Formula & Case & Theory & Remark & Quadrupole coupling C_Q of ¹⁷O [MHz] & Field-gradient asymmetry η \\
\hline
low-density amorphous InGaZnO$_4$ (5.53 g/cm³) & O atom (bonded to 3 Ga; 2.87 Å from the defect) at an O vacancy (charge +2; the missing O was bonded to 1 In and 2 Ga; nearest metals In at 2.3 Å, Ga at 2.5 Å, Zn at 2.9 Å, Ga at 3.1 Å and Ga at 3.5 Å) & DFT-r2SCAN & such values missed their lab check; a learned potential made the glass & 4.59 & 0.30 \\